Computed values

r2SCAN+rVV10 gives a C atom (in a molecule with no bond to the surface; bonded to 2 H, N and C) of intact adsorbed BuNH2 on low-cristobalite SiO2 (101) facet terminated by single silanols at 4.9/nm² (coverage 0.61 per nm²) a d_min(C–H) of 1.09 Å, a maximum C–H bond length of 1.10 Å, a C-N bond distance of 1.48 Å, a C–C bond length of 1.52 Å and a height along the surface normal, measured from the adsorbate-free slab's topmost heavy atom of 1.4 Å.
r2SCAN+rVV10 predicts that a C atom (in C10H31N5Ta, which has no bond to the surface; bonded to 3 H and N; one of 10 alike) of reacted Ta(NMe2)5 (turned into C10H31N5Ta (with H from the slab, with no bond to the surface)) on H-covered Ru(0001) (θ = 1 ML, fcc sites) (coverage 0.99 per nm²) (remark: other products may be lower) has a d_min(C–H) of 1.09 Å, a maximum C–H bond length of 1.10 Å, a C-N bond distance of 1.46 Å and a height along the surface normal, measured from the adsorbate-free slab's topmost heavy atom of 4.1 Å.
r2SCAN+rVV10 gives a C atom (in C6H18N3Ti; bonded to 3 H and N; C-N 1.44 Å) of the adsorbed product of the step Ti(NMe2)4 → Ti(NMe2)3* + NMe2* on bare (110)-oriented molybdenum surface (coverage 0.89 per nm²) (remark: the product may have lower forms) a d_min(C–H) of 1.09 Å, a maximum C–H bond length of 1.10 Å and a height along the surface normal, measured from the adsorbate-free slab's topmost heavy atom of 3.9 Å.